Computed values

| compound | symmetry | system | theory | remark | result |
|---|---|---|---|---|---|
| In-Ga-Zn oxide (amorphous, 1:3:2 metal atomic ratio) | - | Ga atom (bonded to 4 O; 3.48 Å from the defect) at interstitial H (charge +1; as a hydroxyl; nearest metals Ga at 2.3 Å, Zn at 2.4 Å, Zn at 2.5 Å, Zn at 2.7 Å and Ga at 2.9 Å) | LAK on r2SCAN geometries | such values missed their lab check; a learned potential made the glass; includes a lasting rearrangement of the glass | ⁷¹Ga QCC (C_Q) 15.5 MHz |
| the product complex of the gas-phase ligand exchange Hf(CH3)I3 + Al(CH3)3 → Hf(CH3)2I2 + Al(CH3)2I | - | singlet | r2SCAN-D4//ωB97X-D3(BJ) | not checked against measurements | 298 K enthalpy referenced to the isolated reactants -48.8 kJ mol⁻¹ |
| a-Hf2Si2O5N2 | - | one H2 molecule, at one cell's bottleneck, centred 1.77 Å from the nearest atom of the undisturbed glass, closest contact H to O 1.83 Å | r2SCAN+rVV10 | not checked against measurements; a learned potential made the glass; bonds of the glass change; what the saddle joins is unconfirmed; the barrier is only a lower bound for its path | energy barrier for permeation from the gas phase to the highest saddle point on the most favourable path through the glass 1.65 eV; diffusion barrier (highest point on the lowest-barrier path through the glass, relative to the lowest-energy site) 1.64 eV; ZPE correction to the permeation barrier 0.17 eV |
| HfZrO4 | Pc | W on Hf's site next to a vacancy of Hf, polar orthorhombic phase, Hf and Zr in alternate (001) planes, charge -3, spin 1/2, about C1 symmetry, nucleus: Zr with 7 O at 2.03 to 2.26 Å, 3.42 Å from the atom with the most spin | DD-PBE0 on HSE06 geometries | - | Voronoi atomic spin population ρ 0.008 electrons |